Computed values

the gas-phase dissociation toluene → CH2Ph + H by ωB97M-V//ωB97X-D3(BJ) (remark: not checked against measurements) => BDE at 0 K 3.83 eV
α-Si3N4, Mg incorporated on the Si sublattice, at the 6c position, 4 × N at ⟨d⟩ = 1.73 Å by HSE06 hybrid DFT (remark: a further charge may be stable) => highest stable defect charge state 0.00 e, lowest value of q among the stable charge states -2 e
O2 adsorbed on Ru(10-15) precovered with 5.9 C2H5 per nm², 1.35 nm² cell by rev-vdW-DF2 (remark: it may split as it lands; the layer has a lower arrangement that the search missed; the search may have missed a lower arrangement of the layer) => minimum bond length from adsorbed-species oxygen to surface ruthenium 2.02 Å, length of the O–O bond in the adsorbed state 1.48 Å
the gas-phase dissociative ionization e⁻ + AsHPh → AsPh + H⁺ + 2 e⁻ by PBE0-D3(BJ)//ωB97X-D3(BJ) (remark: not checked against measurements) => thermodynamic energy threshold E_thr at 0 K 16.47 eV
amorphous SiO2 with 4.1 OH per nm², reaction O-H* + MoOCl4 → O-MoOCl3* + HCl at a full inhibitor layer of butylphosphonic acid (bound by BuPO3H2 + OH* → PC4H10O3* + H2O; 3.4 per nm²), less one molecule per cell,, 1.45 nm² cell, gas at 10 Pa by transition-state theory on optB88-vdW//r²SCAN+rVV10 (remark: not checked against measurements; one patch of a glass that a learned potential made; the slab has a lower form; with estimated vibrations) => log₁₀ of the net reaction rate per surface site (s⁻¹) at 250 °C, side reactions ignored -7.7, log₁₀ of the net reaction rate per surface site (s⁻¹) at 400 °C, side reactions ignored -5.0, log₁₀ of the net reaction rate per surface site (s⁻¹) at 550 °C, side reactions ignored -4.2
reaction In(NCO)⁺(g) → In⁺(g) + NCO(g) by ωB97M-V//ωB97X-D3(BJ) (remark: not checked against measurements) => dissociation energy (T = 0 K) 0.59 eV
bare TiN(100) surface relative to an amorphous Si3N4 surface with NH2 and NH densities of 4.3 and 4.3 nm⁻², initial uptake of (1-ethyl-1,4-cyclohexadiene)(ethylbenzene)ruthenium after the inhibitor butanethiol (100 Pa; a layer with a one-molecule gap in each cell wherever it stays), under 10 Pa of precursor by transition-state theory on r²SCAN+rVV10 (no better than guessing on published processes) (remark: this method missed its lab check on sticking probabilities; first steps on ideal surfaces, not a film's selectivity; one patch of a glass that a learned potential made; the limits are for a further step that takes 1 s or no time; the slab has a lower form; this approach missed its lab check on selectivity; uptake on Si3N4 is rough; uptake on TiN(100) may be too low) => lower bound on log₁₀(r_TiN(100)/r_Si3N4) at 150 °C -33.0, log10(r_TiN(100)/r_Si3N4) upper bound (150 °C) -30.8
B substituting for Si at the Σ11 (113)[1-10] symmetric tilt grain boundary in fluorite NiSi2, substituting on the most compressed Si site, one solute atom per 0.72 nm² by r2SCAN meta-GGA (remark: not checked against measurements) => ΔE_seg from a substitutional site in bulk NiSi2 (negative = attractive) 0.27 eV
Si(001) 2×1 surface, H-terminated away from the reaction site, with one Ge atom in the nearest top-layer site of the same kind not bonded to the reaction site, reaction SiH2Cl2(g) → SiH2Cl* + Cl* (dissociative adsorption) at the two atoms of one dimer (bare Si and bare Si), cell cross-section 2.36 nm² parallel to the surface by transition-state theory on rev-vdW-DF2//r²SCAN+rVV10 (remark: r2SCAN+rVV10 missed its lab check on barriers) => log₁₀ of the rate of crossing the barrier from the gas, per free site, in s⁻¹, at p = 1 Torr and T = 400 °C 3.0, log₁₀ of the rate of crossing the barrier from the gas, per free site, in s⁻¹, at p = 1 Torr and T = 600 °C 2.6, log₁₀ of the rate of crossing the barrier from the gas, per free site, in s⁻¹, at p = 1 Torr and T = 800 °C 2.5, log₁₀ of the rate of crossing the barrier from the gas, per free site, in s⁻¹, at p = 1 Torr and T = 1000 °C 2.4, log₁₀ of the first-order rate constant for reaction from the adsorbed state, in s⁻¹, at 400 °C 11.3, log₁₀ of the first-order rate constant for reaction from the adsorbed state, in s⁻¹, at 600 °C 11.5
an O vacancy with added S near the interface of amorphous Al2O3 on amorphous InGaZnO4, 1.2 Å into the amorphous Al2O3 from interface 1 by HSE06 hybrid DFT (remark: one site in one model) => total spin moment in charge state +1 1 μB, d(S–Ga), shortest bond of the S atom, q = +1 2.239 Å, intrinsic atomic orbital (IAO) partial charge of S in charge state +1 0.02 e, highest Hirshfeld atomic spin density, on S, q = +1 0.73 μB
MoO2Cl2 on the unpassivated, Ti-terminated (111) surface of TiN, non-dissociative adsorption, θ = 1.08 nm⁻² by r²SCAN+rVV10 (remark: partly dissociated, with a bond stretched by over 18%; the slab's magnetism is unchecked; the slab's magnetism is probably much exaggerated; at best metastable, as a reacted form is lower in r2SCAN+rVV10) => E_def(surface) 0.57 eV, adsorbate strain energy (distortion/interaction analysis) 7.79 eV, interaction energy of the deformed adsorbate and surface -16.35 eV, nonlocal dispersion contribution to the adsorption energy -0.58 eV, change in zero-point energy upon adsorption -0.01 eV, harmonic wavenumber of the highest-frequency adsorbate mode 513 cm^-1
4H-SiC, F incorporated on the C sublattice, 4H polytype, hexagonal (h) C site, neutral, 1 unpaired electron, F relaxed off the site, 1e20 defects/cm³, averaged over directions by r²SCAN + T-matrix and Boltzmann transport (remark: this method missed its lab check; leaves out scattering by the defect's spin or reorientation; may not be converged in the phonon mesh; rough, as a distortion around the defect is nearly unstable) => lattice thermal conductivity κL at 300 K in the mass-only approximation for defect scattering 416 W/(m K), lattice thermal conductivity at 300 K with defect scattering from force-constant changes only 159 W/(m K)
Al-terminated θ-CuAl2(110) / 2 atomic planes of rock-salt TiN(001) / Al-terminated θ-CuAl2(110) junction, bottom-to-top order, 5:12:5 commensurate interface supercell (surface cells per layer), max. strain 2.8%, layer-to-layer twist of close-packed rows 16°, then 16° by r2SCAN meta-GGA (remark: this method missed its lab check; an idealized interface) => work of adhesion between the TiN and the upper CuAl2 1.09 J/m²
wurtzite-structure AlN with 33.3% of its cation sites occupied by Ga, zero pressure, one Al32Ga16N48 SQS by DFT (PBEsol) => static dielectric tensor component ε11 = ε22 at constant strain (3 ∥ c) 8.83, static dielectric constant along c at fixed strain 10.13
bond-breaking step that turns adsorbed CH3CC into adsorbed CH2CC plus hydrogen adatom on Al/Sc-terminated Al3Sc(111) by optB88-vdW//rev-vdW-DF2 (remark: not checked against measurements) => reaction energy at infinite separation of the adsorbed species 0.33 eV
hydroxylated (0001) surface of α-Al2O3 with a bridging OH density of 15.3 nm⁻², surface O atom (bonded to H and 2 Al, and to Ga of the adsorbate; donating 2 H bonds to O; 0.1 Å above the adsorbate-free surface's top heavy atom) beside intact adsorbed GaMe3, coverage 0.73 × 10¹⁴ cm⁻² by r²SCAN on r²SCAN+rVV10 geometries => ground-state Bader charge of O -1.48 e, final-state partial charge on O from Bader analysis, including the charge of the core hole -1.10 e
Ga-Zn-O in the amorphous phase (Ga:Zn at. ratio 1:1), Ga atom (bonded to 4 O; 3.92 Å from the defect) at an O vacancy (charge +2; the missing O was bonded to 1 Ga and 2 Zn; nearest metals Ga at 1.8 Å, Zn at 2.1 Å, Zn at 2.2 Å, Ga at 3.2 Å and Zn at 3.5 Å) by r2SCAN meta-GGA (remark: not checked against measurements; a learned potential made the glass; without the cell's charged background, about 0.2 eV higher per unit of positive charge; with the core hole its sign may differ) => Ga 1s XPS binding energy shift (initial-state approximation) referenced to the mean of all Ga sites in the defect-free film 0.12 eV, Ga 1s binding energy shift without final-state effects, relative to the same atom in the absence of the defect -0.01 eV
the second intermediate in the aqueous cleavage of the Si-N bond of Si(OH)2-NH in the ring Si(OH)2NH(SiH2NH)2 (a cluster model of silicon nitride) by F⁻, 3 further explicit waters, etchant at 1 mol/L, associative path; at this point: adduct by B3LYP-D4/C-PCM => Si(central)–N(leaving) bond length 2.071 Å, Si–F bond distance (new bond) 1.714 Å, angle subtended at the central atom by the added group and the leaving group 174 degrees
amorphous phase of In-Ga-Zn-O with 1:3:6 cation stoichiometry, O atom (bonded to 3 Zn; 2.57 Å from the defect) at interstitial H (charge -1; as a hydroxyl; nearest metals Zn at 2.4 Å, Zn at 2.4 Å, In at 2.6 Å, Zn at 2.7 Å and Zn at 2.7 Å) by LAK on r²SCAN geometries (remark: such values missed their lab check; a learned potential made the glass; metals trap two of the electrons, and in HSE06 such forms are almost never as stable as charge +1) => ¹⁷O NMR quadrupolar coupling parameter C_Q 3.64 MHz
In1 P1, H at an interstitial site, charge +1, C3v symmetry, atom: the defect's H, with 1 P and 1 In as neighbours by r2SCAN meta-GGA (remark: further local modes may be missing) => valence angle ∠(P–H–In) 180 degrees
two-atom system of uncharged Al and Sn in free space, energy: CM frame, scattering: classical, potential: repulsive part, state: lowest found by scalar-relativistic CCSD(T) (remark: not checked against measurements) => cross section for momentum transfer at an energy of 100 eV 3.83 Å², cross section for momentum transfer at an energy of 300 eV 2.32 Å², cross section for momentum transfer at an energy of 1000 eV 1.18 Å²
amorphous InGaZnO4 (cooled at 3 K/ps), O atom (bonded to 1 Ga and 3 Zn; 3.02 Å from the defect) at interstitial H (charge -1; as H on metal; nearest metals Zn at 1.6 Å, Zn at 1.9 Å, In at 2.5 Å, Zn at 2.7 Å and In at 2.8 Å) by HSE06 on r²SCAN geometries (remark: such values missed their lab check; a learned potential made the glass; usually not the lowest form at this charge; includes a lasting rearrangement of the glass) => ¹⁷O NMR quadrupolar coupling parameter C_Q -3.17 MHz
reaction MeCpH* → (MeCp)* + H* on Rh(111), MeCpH: 1-methylcyclopentadiene by rev-vdW-DF2 (remark: not checked against measurements) => reaction energy at infinite separation of the adsorbed species -0.57 eV
pristine C54-TiSi2(001), reaction Mo(CO)6 → Mo(CO)5* + CO* (with further changes of bonds), cell footprint 1.57 nm² by rev-vdW-DF2//r²SCAN+rVV10 (remark: r2SCAN+rVV10 missed its lab check on barriers; other bonds change too; the slab has a lower form) => ΔE‡ relative to the separated reactants -2.47 eV
oxidative attack by peroxyacetic acid on the Si–H bond of SiH3-H in aqueous medium, concerted oxidation with 3 additional explicit waters, etchant concentration 1 mol L⁻¹ by ωB97M-V/SMD//B3LYP-D4 (remark: this method missed its lab check; the change with temperature is unreliable) => Gibbs free energy of activation ΔG‡ at 80 °C for the greatest climb from the reactants or any previously reached minimum 145.4 kJ mol⁻¹, log10 of the Eyring rate constant per bond (s⁻¹) at 80 °C and 1 M etchant -8.6
polar Pca2₁ phase of ZrO2 with 3.12 cat.% Ba and compensating vacancies on 1.56% of O sites, (111) growth plane, -2% biaxial strain, disorder represented by a single quasi-random Zr31BaO63 supercell by DFT (PBEsol) (remark: not checked against measurements) => mean strain-clamped static permittivity, electronic plus ionic 25.5, static dielectric constant normal to the film at fixed strain 27.0, orientationally averaged ε∞ 5.50, static dielectric tensor component ε11 at fixed strain, with 1 along the long axis a 21.9, static dielectric constant along b at fixed strain 26.2, static k value along the polar c axis at fixed strain 28.5
B20 CoSi (P213, #198), Ru incorporated on the Co sublattice by RPBE (remark: not checked against measurements) => relaxation volume 5.7 Å³, on-site magnetic moment of the solute 0.0 μB, difference in total spin moment between the defective and perfect supercells, M(defect) − M(perfect) 0.0 μB, slope of the defect formation energy versus biaxial strain in the (001) plane (tensile positive) -89 meV/%, strain derivative of the defect formation energy under uniaxial tension along [100] -32 meV/%
HCl adsorbed on bare monoclinic HfO2(001), coverage 0.95 per nm², reacted: split into Cl (on Hf) and H (on O), 1 Cl-H bond opened by r²SCAN+rVV10 (remark: not checked against measurements; the surface is metastable, as it has a lower form) => reaction energy for chemisorption from the gas, with reaction at the surface (negative = exothermic) -3.07 eV
unimolecular decomposition of the isolated Pt(CO)2(PF3) cation to Pt(CO)2 + PF3⁺ by ωB97M-V//ωB97X-D3(BJ) (remark: not checked against measurements) => dissociation energy (T = 0 K) 4.14 eV
In-Ga-O in the amorphous phase (In:Ga at. ratio 1:5), Ga atom (neighbours O at 1.94, 1.96, 1.99 and 1.99 Å; H at 1.60 Å; nearest metal Ga at 2.96 Å; 1.6 Å from the defect) at interstitial H (charge -1; as H on metal; nearest metals Ga at 1.6 Å, In at 2.5 Å, Ga at 3.0 Å, Ga at 3.2 Å and Ga at 3.5 Å) by LAK on r²SCAN geometries (remark: such values missed their lab check; a learned potential made the glass; usually not the lowest form at this charge; the sign means little, as η is near 1) => quadrupole interaction constant C_Q of the ⁷¹Ga nucleus -28.5 MHz, ηQ 1
the aqueous equilibrium [AsO2(OH)2]⁻ + C2H4O2 ⇌ [AsO2(C2H3O2)(OH)]⁻ + H2O, ligand, in any protonation state: acetate by DLPNO-CCSD(T)/CBS//B3LYP-D4 plus ωB97M-V/SMD solvation with no outer waters (remark: not checked against measurements, and ωB97M-V/SMD's mean absolute error on binding constants is 8.1 log units) => log K at 25 °C -3.6
In1 Li2 (Cmcm, #63), r²SCAN geometry, c < a < b setting by DFT (PBEsol) => ρ₀λ product along a (constant mean free path approximation) 15.9 ×10⁻¹⁶ Ω m², ρ₀λ product along b (constant mean free path approximation) 21.0 ×10⁻¹⁶ Ω m², (ρ₀λ)_c, constant mean free path 11.8 ×10⁻¹⁶ Ω m², resistivity times electron mean free path (same λ for all states, from the directional mean of the conductivity) 15.4 ×10⁻¹⁶ Ω m²